crystal & symmetry & system & theory & ionization potential [eV] & lab value \\
\hline
quartz (SiO$_2$) & P3$_1$21, #152 & (0001) surface, 5.4 Å slab & PBE+D3 & 8.33 & SiO2 (amorphous): ionisation energy = 9.4 eV \\
CaZn2Sb2 & P-3m1 & (11-20) surface, 4.4 Å film & DFT-PBEsol & 4.62 & - \\
monoclinic NbYO$_4$(100) surface & P2$_1$, #4 & 15.3 Å slab & DFT-PBE & 6.58 & - \\
thortveitite-type Y$_2$Si$_2$O$_7$(110) surface & - & 16.3 Å slab & vdW-DF-cx & 6.20 & - \\